{"compound": "PdBi2", "space_group": "I4/mmm", "system": "compare: structure", "method": "LDA against the same structure", "energy in LDA above the lower structure in its try's report [meV per atom]": 52}
{"compound": "calcium lanthanum indium nitride (Ca2La7In3N3)", "space_group": "Cmmm, No. 65", "method": "DFT-PBE", "formation energy [eV per atom]": -0.83}
{"compound": "intermetallic PtGa", "space_group": "P6_3/mmc, No. 194", "system": "(20-21) facet", "method": "DFT (r2SCAN)", "surface energy [J/m²]": 1.27}
{"compound": "ZnTe (dopant: P, doping density: 10^19.42/cm³, growth: 600 °C at anion share 0.9)", "method": "VASP (PBEsol)", "log10 of the holes per cm³": 19.42, "acceptor level [eV]": 0.0447, "log10 of the compensating charge per cm³": 12.43, "supersaturation [eV]": 0.147}